Simulation summary

crystal & symmetry & system & theory & onset of strong absorption (10 per μm) [eV] & reflectance at 589 nm [%] & refractive index at 589 nm & extinction coefficient at 589 nm & refractive index at 193 nm & extinction coefficient at 193 nm \\
\hline
Ge2TeS3 & C2 & - & HSEsol & 3.090 & 21.18 & 2.705 & 0.000 & 2.030 & 1.865 \\
Cs$_5$AuO$_2$Te & P4/mmm, no. 123 & -0.75% [001] uniaxial strain & revTPSS & 2.792 & 13.87 & 2.185 & 0.053 & 1.458 & 0.983 \\